Within r2SCAN, an intermetallic RhNi₅Cu₆(001) slab [P2/m] (12.3 Å film) is found to have a density of states N(E) averaged over approximately EF ± 0.2 eV of 1.069 states/eV per atom, a spin polarisation near the Fermi level of -62.47 % and a maximum spin magnetic moment on a single atom of 0.831 μB.
Ga substituting for B (next to 1 As and 3 P) in Al3B3P4As2 [Cm] (1 in 6) was studied in PET-MAD-S 1.6 (machine-learned potential), where its substitution energy E_sub equals -1.24 eV.
Within r2SCAN, Ba2CuAuO4 [P4/mmm] is found to have a density of states N(E) averaged over approximately EF ± 0.4 eV of 0.629 states/eV per atom.
Within PBEsol, the (100) surface of Fe7Si [I4/mmm] (7.9 Å film) is found to have an E_surf of 2.74 J/m².